Simulation summary

We ran r2SCAN on CsCl-type AuCd (remark: not checked against measurements; the lattice has imaginary phonons at 295 K in one or more functionals) and found that its share of the projected density of states at the Fermi level (Au s orbitals) is 23 %, its share of the projected density of states at the Fermi level (Au p orbitals) is 22 %, its share of the projected density of states at the Fermi level (Au d orbitals) is 11 %, its share of the projected density of states at the Fermi level (Cd s orbitals) is 22 %, its share of the projected density of states at the Fermi level (Cd p orbitals) is 21 % and its share of the projected density of states at the Fermi level (Cd d orbitals) is 1 %.
When Cu₂Si₂Y (I4/mmm) is calculated with r2SCAN (remark: not checked against measurements), the share of the projected density of states at the Fermi level (Cu s orbitals) is 1 %, the share of the projected density of states at the Fermi level (Cu p orbitals) is 6 % and the share of the projected density of states at the Fermi level (Cu d orbitals) is 16 %.
When Ga₂LiRu (Fm3̄m) is calculated with r2SCAN (remark: not checked against measurements), the share of the projected density of states at the Fermi level (Ga p orbitals) is 36 % and the share of the projected density of states at the Fermi level (Ga d orbitals) is 1 %.
When LuNi4B (P6/mmm) is calculated with r2SCAN (remark: not checked against measurements), the share of the projected density of states at the Fermi level (Lu s orbitals) is 4 %, the share of the projected density of states at the Fermi level (Lu d orbitals) is 11 %, the share of the projected density of states at the Fermi level (Ni s orbitals) is 6 %, the share of the projected density of states at the Fermi level (Ni p orbitals) is 4 %, the share of the projected density of states at the Fermi level (Ni d orbitals) is 63 % and the share of the projected density of states at the Fermi level (B s orbitals) is 1 %.
When B₂Co₃Zr (P6/mmm) is calculated with r2SCAN (remark: not checked against measurements; the lattice has imaginary phonons at 295 K in one or more functionals), the share of the projected density of states at the Fermi level (B p orbitals) is 10 %.
When CaNi₂Si (P6₃/mmc) is calculated with r2SCAN (remark: not checked against measurements), the share of the projected density of states at the Fermi level (Si s orbitals) is 1 %, the share of the projected density of states at the Fermi level (Si p orbitals) is 22 % and the share of the projected density of states at the Fermi level (Si d orbitals) is 1 %.
When CuAuSn (I4/mmm) is calculated with r2SCAN (remark: not checked against measurements), the share of the projected density of states at the Fermi level (Sn s orbitals) is 8 % and the share of the projected density of states at the Fermi level (Sn p orbitals) is 48 %.
We ran r2SCAN on Li2Pt (P6/mmm) (remark: not checked against measurements; the lattice has imaginary phonons at 295 K in one or more functionals) and found that its share of the projected density of states at the Fermi level (Li s orbitals) is 46 %, its share of the projected density of states at the Fermi level (Li p orbitals) is 5 %, its share of the projected density of states at the Fermi level (Pt s orbitals) is 10 %, its share of the projected density of states at the Fermi level (Pt p orbitals) is 6 % and its share of the projected density of states at the Fermi level (Pt d orbitals) is 33 %.
We ran r2SCAN on Cu₂Mg Laves phase (remark: not checked against measurements) and found that its share of the projected density of states at the Fermi level (Mg s orbitals) is 14 %, its share of the projected density of states at the Fermi level (Mg p orbitals) is 16 %, its share of the projected density of states at the Fermi level (Cu s orbitals) is 18 %, its share of the projected density of states at the Fermi level (Cu p orbitals) is 32 % and its share of the projected density of states at the Fermi level (Cu d orbitals) is 21 %.
We ran r2SCAN on half-Heusler MgPdSb (remark: not checked against measurements) and found that its share of the projected density of states at the Fermi level (Sb p orbitals) is 58 %.
When L21 Cu₂InLu is calculated with r2SCAN (remark: not checked against measurements), the share of the projected density of states at the Fermi level (In p orbitals) is 22 %.
We ran r2SCAN on hcp zinc metal (P6₃/mmc) (remark: not checked against measurements) and found that its share of the projected density of states at the Fermi level (Zn s orbitals) is 22 %, its share of the projected density of states at the Fermi level (Zn p orbitals) is 76 % and its share of the projected density of states at the Fermi level (Zn d orbitals) is 2 %.
We ran r2SCAN on hafnium lead carbide (P6₃/mmc) (remark: not checked against measurements) and found that its share of the projected density of states at the Fermi level (Hf s orbitals) is 2 %, its share of the projected density of states at the Fermi level (Hf p orbitals) is 1 %, its share of the projected density of states at the Fermi level (Hf d orbitals) is 69 %, its share of the projected density of states at the Fermi level (Pb s orbitals) is 3 %, its share of the projected density of states at the Fermi level (Pb p orbitals) is 20 % and its share of the projected density of states at the Fermi level (Pb d orbitals) is 1 %.
We ran r2SCAN on Ni₂SnZr₂ (P4/mbm) (remark: not checked against measurements; the lattice has imaginary phonons at 295 K in one or more functionals) and found that its share of the projected density of states at the Fermi level (Zr s orbitals) is 4 %, its share of the projected density of states at the Fermi level (Zr p orbitals) is 2 %, its share of the projected density of states at the Fermi level (Zr d orbitals) is 51 %, its share of the projected density of states at the Fermi level (Ni s orbitals) is 3 %, its share of the projected density of states at the Fermi level (Ni p orbitals) is 6 % and its share of the projected density of states at the Fermi level (Ni d orbitals) is 25 %.
When IrZr (Cmcm) is calculated with r2SCAN (remark: not checked against measurements), the share of the projected density of states at the Fermi level (Zr s orbitals) is 9 %, the share of the projected density of states at the Fermi level (Zr p orbitals) is 5 %, the share of the projected density of states at the Fermi level (Zr d orbitals) is 40 %, the share of the projected density of states at the Fermi level (Ir s orbitals) is 6 %, the share of the projected density of states at the Fermi level (Ir p orbitals) is 9 % and the share of the projected density of states at the Fermi level (Ir d orbitals) is 30 %.
We ran r2SCAN on Ru2B3 (P63/mmc) (remark: not checked against measurements) and found that its share of the projected density of states at the Fermi level (Ru s orbitals) is 1 %, its share of the projected density of states at the Fermi level (Ru p orbitals) is 1 %, its share of the projected density of states at the Fermi level (Ru d orbitals) is 85 %, its share of the projected density of states at the Fermi level (B s orbitals) is 1 % and its share of the projected density of states at the Fermi level (B p orbitals) is 13 %.
We ran r2SCAN on L21 MgNi₂Sn (remark: not checked against measurements) and found that its share of the projected density of states at the Fermi level (Sn p orbitals) is 23 %.
When CRu₃Sc (Pm3̄m) is calculated with r2SCAN (remark: not checked against measurements), the share of the projected density of states at the Fermi level (C p orbitals) is 2 %.
We ran r2SCAN on AlZr₂ (I4/mcm) (remark: not checked against measurements) and found that its share of the projected density of states at the Fermi level (Zr s orbitals) is 5 %, its share of the projected density of states at the Fermi level (Zr p orbitals) is 3 %, its share of the projected density of states at the Fermi level (Zr d orbitals) is 73 %, its share of the projected density of states at the Fermi level (Al s orbitals) is 1 % and its share of the projected density of states at the Fermi level (Al p orbitals) is 17 %.
We ran r2SCAN on CrB-type niobium monoboride (remark: not checked against measurements) and found that its share of the projected density of states at the Fermi level (Nb s orbitals) is 1 %, its share of the projected density of states at the Fermi level (Nb p orbitals) is 1 %, its share of the projected density of states at the Fermi level (Nb d orbitals) is 88 %, its share of the projected density of states at the Fermi level (B s orbitals) is 1 % and its share of the projected density of states at the Fermi level (B p orbitals) is 9 %.
We ran r2SCAN on PPd₅Zn (P4/mmm) (remark: not checked against measurements) and found that its share of the projected density of states at the Fermi level (Pd s orbitals) is 12 %, its share of the projected density of states at the Fermi level (Pd p orbitals) is 7 %, its share of the projected density of states at the Fermi level (Pd d orbitals) is 54 %, its share of the projected density of states at the Fermi level (Zn s orbitals) is 7 %, its share of the projected density of states at the Fermi level (Zn p orbitals) is 1 % and its share of the projected density of states at the Fermi level (Zn d orbitals) is 1 %.
When scandium digermanide (Cmcm) is calculated with r2SCAN (remark: not checked against measurements), the share of the projected density of states at the Fermi level (Sc p orbitals) is 1 %, the share of the projected density of states at the Fermi level (Sc d orbitals) is 47 %, the share of the projected density of states at the Fermi level (Ge s orbitals) is 5 %, the share of the projected density of states at the Fermi level (Ge p orbitals) is 45 % and the share of the projected density of states at the Fermi level (Ge d orbitals) is 1 %.
When GeMgNi (Pnma) is calculated with r2SCAN (remark: not checked against measurements), the share of the projected density of states at the Fermi level (Ge p orbitals) is 39 %.
We ran r2SCAN on AgAuZn₂ (Fm3̄m) (remark: not checked against measurements) and found that its share of the projected density of states at the Fermi level (Ag s orbitals) is 10 %, its share of the projected density of states at the Fermi level (Ag p orbitals) is 10 %, its share of the projected density of states at the Fermi level (Ag d orbitals) is 5 %, its share of the projected density of states at the Fermi level (Au s orbitals) is 10 %, its share of the projected density of states at the Fermi level (Au p orbitals) is 13 % and its share of the projected density of states at the Fermi level (Au d orbitals) is 7 %.